First-principles data

Within a study of an altermagnet's splitting in HSE06 (with r2SCAN+rVV10's k-mesh correction), AgFeF5 [C2/c] is found to have a HSE06-calculated average altermagnetic (AM) splitting of opposite-spin bands of 0.022 eV.

Within a test of r2SCAN+U+rVV10's magnetic order (no splitting calculated), triclinic titanium(III) chloride (TiCl3) [P-1] is found to have a HSE06-calculated average altermagnetic (AM) splitting of opposite-spin bands of 0.000 eV.

cubic Cu3MnS4 [P-43m] was studied in a test of r2SCAN's magnetic order (no splitting calculated), where its HSE06-calculated average altermagnetic (AM) splitting of opposite-spin bands equals 0.000 eV.

Within a study of an altermagnet's splitting in HSE06 (with r2SCAN+U's k-mesh correction), MnTeO3 [Cc] is found to have a HSE06-calculated average altermagnetic (AM) splitting of opposite-spin bands of 0.114 eV.

Within a test of r2SCAN's magnetic order (no splitting calculated), LiCrSe2 [P-3m1] is found to have a HSE06-calculated average altermagnetic (AM) splitting of opposite-spin bands of 0.000 eV.

Within a study of an altermagnet's splitting in HSE06 (with r2SCAN's k-mesh correction), CuFeO(AsO4) [Pnma] (remark: from a coarse k-mesh) is found to have a HSE06-calculated average altermagnetic (AM) splitting of opposite-spin bands of 0.016 eV.

Within a study of an altermagnet's splitting in HSE06 (with r2SCAN+U+rVV10's k-mesh correction), orthorhombic Br6CrFe2 [Pnnm] is found to have a HSE06-calculated average altermagnetic (AM) splitting of opposite-spin bands of 0.091 eV.

Within a test of r2SCAN's magnetic order (no splitting calculated), cubic vanadium(III) fluoride (VF3) [Fd-3m] is found to have a HSE06-calculated average altermagnetic (AM) splitting of opposite-spin bands of 0.000 eV.

Within a test of r2SCAN's magnetic order (no splitting calculated), monoclinic CrO4Se [Pm] is found to have a HSE06-calculated average altermagnetic (AM) splitting of opposite-spin bands of 0.000 eV.

V2SiO5 [Fddd] was studied in a study of an altermagnet's splitting in HSE06 (with r2SCAN+U's k-mesh correction) (remark: from a coarse k-mesh), where its HSE06-calculated average altermagnetic (AM) splitting of opposite-spin bands equals 0.049 eV.

Within a test of r2SCAN's magnetic order (no splitting calculated), cubic F6MoNa [Fm-3m] is found to have a HSE06-calculated average altermagnetic (AM) splitting of opposite-spin bands of 0.000 eV.

orthorhombic Cr2O6Te [P2_12_12] was studied in a study of an altermagnet's splitting in HSE06 (with r2SCAN+U's k-mesh correction) (remark: from a coarse k-mesh), where its HSE06-calculated average altermagnetic (AM) splitting of opposite-spin bands equals 0.035 eV.